Computed values

Crystal	Symmetry	Case	Theory	Calculated band gap [eV]
Bi1 Rh1 Se1	P213	+3% (111) biaxial strain, out-of-plane dimension fixed	MS0	0.34